Formula & Space group & Method & Volume [Å³/atom] \\
\hline
Ru$_2$NbSn & I4/mmm & r²SCAN & 16.0 \\
RbInTeSe & R3m & r²SCAN+rVV10 & 31.8 \\
NaScMg2Hf2 & P-6m2 & r²SCAN+rVV10 & 23.8 \\
TaNi2Pd & Pmmn & r²SCAN & 13.1 \\
Mg$_5$IrPt$_5$Zn & Imm2 & r²SCAN & 15.1 \\
CaMg$_4$Te$_5$ & R-3m & r²SCAN+rVV10 & 27.1 \\
Ba$_3$GaN$_3$ & P6$_3$/m & r²SCAN & 22.9 \\
Mg$_3$Ga$_3$N$_5$ & P2/m & HSE06 & 11.8 \\
KY4Ge5 & Cmcm & r²SCAN & 24.2 \\
Rb$_5$Ti$_4$O$_6$F$_9$ & Cm & HSE06 & 14.9 \\
Ti9Zn6Sn2N6 & P-1 & r²SCAN & 13.5 \\
MnCoNiGe & P4/nmm & r²SCAN & 11.8 \\
RbCa$_2$Mo$_2$ReO$_{12}$ & P2/c & r²SCAN & 14.5 \\
Ca2SeS & R-3m & r²SCAN+rVV10 & 24.2 \\
Zr2TiO6 & P42/mnm & r²SCAN & 12.0 \\
AuFe3MnN4 & Cm & r²SCAN & 11.6 \\
Sr$_4$Nd$_4$Ga$_3$AlO$_{16}$ & C2 & rev-vdW-DF2 & 13.1 \\
W$_7$Mo & R-3m & r²SCAN & 15.9 \\
I6ThTl2 & C2/c & r²SCAN+rVV10 & 39.3 \\
double perovskite strontium magnesium tungstate & I4/m & r²SCAN & 12.4 \\
TiVMoN$_3$ & P-62c & r²SCAN & 9.3 \\
KCuZrSe$_3$ & Cmcm & r²SCAN+rVV10 & 23.7 \\
CaSnSe2 & Cmcm & optB86b-vdW & 26.4 \\
Cs$_2$K$_7$Sb$_3$ & P-3m1 & optB86b-vdW & 38.2 \\